First-principles data

compound & system & method & result \\
\hline
aqueous [Ni(NH3)6]³⁺ & octahedral, doublet & B3LYP-D4/C-PCM with no outer waters & bond length r(N-H) at the H bearing the most positive charge 1.025 Å; vibrational ZPE 621.8 kJ/mol; ν$_{sym}$(Ni–ligand) in the harmonic approximation 467 cm-1; coordination number of nickel 6 \\
[Sn(CH$_{2}$N$_{5}$)(CH$_{3}$N$_{5}$)(OH)] in aqueous solution & distorted trigonal pyramidal, singlet, ligand bound by 2 ring N, protonated at ring N; ligand, in any protonation state: 5-aminotetrazolate & B3LYP-D4/C-PCM with no outer waters & bond length r(N-H) at the H bearing the most positive charge 1.021 Å; vibrational ZPE 343.0 kJ/mol; coordination number of tin 3 \\